Simulation summary

crystal & space group & case & theory & remark & result \\
\hline
ZrNbO4 & P-4m2 & - & r2SCAN meta-GGA & doubtful: it includes the strain energy of another functional's geometry & formation energy per atom -3.11 eV atom⁻¹ \\
Ga$_{4}$TeSe$_{2}$S & No. 156 & P3m1-ordered, unlike-pair fraction 12% & PBEsol+D3(BJ) & - & energy relative to the P3m1 ordering with 25% unlike pairs -0.033 meV per atom \\
ZrSn$_{2}$Si$_{3}$O$_{12}$ & No. 1 & - & DFT (PBEsol) & doubtful & harmonic average of the effective mass of holes over crystal directions 7.833 m0 \\
ZrTaNb$_{5}$N$_{7}$ & No. 8 & - & MACE-MPA-0 (machine-learned potential) & - & arithmetic mean of the Voigt and Reuss shear moduli 75.29 GPa; polycrystalline Young's modulus (Hill) 208.1 GPa; Poisson's ratio ν$_{H}$ in the Hill approximation 0.382; longitudinal sound speed in the polycrystalline material 6.703 km s⁻¹; speed of sound (shear waves, polycrystal) 2.932 km s⁻¹; elastic Debye temperature θ$_{D}$ 439.2 K \\